- 5-layer stack of BN in Ab Ca Ab Bc Cb stacking, bottom-up stacking notation, uppercase anions: HSE06 on r2SCAN+rVV10 geometries (remark: not checked against measurements) valence band maximum relative to the vacuum above (at 0.95 of the way from Γ to K) -6.432 eV, share of the valence band maximum on layer 1 from the bottom 16 %, share of the valence band maximum on layer 2 from the bottom 76 %, share of the valence band maximum on layer 3 from the bottom 8 %, share of the valence band maximum on layer 4 from the bottom 0.00 %, share of the valence band maximum on layer 5 from the bottom 0.00 %
- 5-layer WS2 slab with the stacking sequence AbA-BcB-CaC-AbA-BcB, bottom-up stacking notation, uppercase anions: HSE06 on r2SCAN+rVV10 geometries (remark: not checked against measurements) valence band maximum relative to the vacuum above (at Γ) -5.604 eV, share of the valence band maximum on layer 1 from the bottom 2 %, share of the valence band maximum on layer 2 from the bottom 12 %, share of the valence band maximum on layer 3 from the bottom 33 %, share of the valence band maximum on layer 4 from the bottom 40 %, share of the valence band maximum on layer 5 from the bottom 14 %
- a parallel bilayer of MoS2 in AbA BcB stacking, under a vertical pressure of 1 GPa, sites lettered from the bottom, anions in capitals: optB86b-vdW (remark: not checked against measurements) valence band maximum relative to the vacuum above -5.629 eV, conduction band minimum relative to the vacuum above -4.436 eV
- a parallel bilayer of WSe2 in AbA BcB stacking, at -1% biaxial strain, sites lettered from the bottom, anions in capitals: optB86b-vdW (remark: not checked against measurements) valence band maximum relative to the vacuum above -5.229 eV, conduction band minimum relative to the vacuum above -3.864 eV